DFT results

We ran PBE0@PBE on a sheet of 24H-CdI2 in P3m1 (3 layers) and found that its theoretical VBM–CBM gap is 4.0 eV. Measurements on bulk CdI2 (hexagonal) find a band gap of 3.47 eV.
When an ultrathin sheet of monoclinic In5GaSe6 in No. 8 (1 layer) is calculated with PBE+D3(BJ) (remark: doubtful), the electron affinity (EA) is 4.3 eV.
We ran vdW-DF on neutral Al on the Ga site (6-fold site) in monoclinic InGa2AlO6 in No. 8 (30-atom cell, from the pure elements) (remark: doubtful: it includes the strain energy of another functional's geometry) and found that its ΔE_f is -3.5 eV.
When trigonal MgCd2Zn3O6 in No. 156 is calculated with HSE06, the theoretical widest gap in the density of states around E_F is 1.740 eV and the theoretical highest occupied to lowest unoccupied eigenvalue gap is 1.740 eV.
We ran PBEsol on the (110) facet of AlAs (12.0 Å film) and found that its γ_surf is 0.8 J/m².
When orthorhombic AgBiS in No. 62 is calculated with PBE, the formation enthalpy is -0.1 eV/atom.
When the (010) facet of orthorhombic Zr3WRu2Si3 in No. 38 (17.8 Å film) is calculated with BLYP, the vacuum work function is 3.2 eV.
When a neutral Mo interstitial in hexagonal WMoS4 in No. 187 (24-atom cell, from the pure elements) is calculated with vdW-DF2 (remark: doubtful: it includes the strain energy of another functional's geometry), the ΔE_f is 3.8 eV.